Computed values

formula & symmetry & case & functional & remark & result \\
\hline
CoNi2 & P-3m1 & (0001) surface, 6.0 Å film & PBEsol+SOC & - & density of electronic states g(E) within roughly 0.2 eV on either side of the Fermi level 1.334 states/eV per atom; maximum spin magnetic moment on a single atom 1.756 μ_B; magnitude of the largest atomic orbital magnetic moment 0.074 μ_B \\
AlMo & Fd3̄m, no. 227 & - & v2-sregTM & - & density of electronic states g(E) within roughly 0.2 eV on either side of the Fermi level 0.270 states/eV per atom \\
AgBaSi & P6₃/mmc, no. 194 & - & LDA & - & theoretical band-gap energy 0.0 eV \\
ordered In₀.₂₅Ga₀.₇₅P₀.₂₅Sb₀.₇₅ & Amm2, no. 38 & - & r2SCAN & - & unit-cell parameter a 4.302 Å; cell length b 8.565 Å; c-axis lattice parameter 12.16 Å \\
Ni₄PtSc₅ & P4/mmm, no. 123 & - & MACE-MPA-0 (machine-learned potential) & - & atomic volume 16 A^3/atom \\
Zn₂SrK₂S₄ (010) & C2/m, no. 12 & film thickness 6.0 Å & r²SCAN+D3(BJ)-ATM & - & IP 2.9 eV \\
KCaSbI6 & P312 & (11-20) surface, 7.8 Å film & HSE06 & - & average nearest-neighbor distance ⟨dNN⟩ 2.965 Å; z_max − z_min of the slab's atomic positions 8.139 Å; min. internuclear distance 2.796 Å \\
In₂Zn₃Ba₂ & C2/m, no. 12 & Zn-site Ga (4-fold site), 1 out of 12 & HISS & - & density of electronic states g(E) within roughly 0.4 eV on either side of the Fermi level 0.562 states/eV per atom \\
PbLi₂K₂O₄ & C2/m, no. 12 & - & HSE06 & - & atomic volume 14 A^3/atom \\
barium monotelluride & Pm3̄m, no. 221 & neutral native Te interstitial, barium-rich, 32 atoms/cell & PBEsol & - & defect formation enthalpy ΔHf 4.3 eV \\
Au5Sn & R32 & Ni substituting for Sn, 1 in 4 & PBEsol & doubtful & substitution energy E_sub 1.0 eV \\
AlPt₄Mg₂Si₃ & P4̄m2, no. 115 & - & SCAN+rVV10 & - & density of electronic states g(E) within roughly 0.4 eV on either side of the Fermi level 0.383 states/eV per atom \\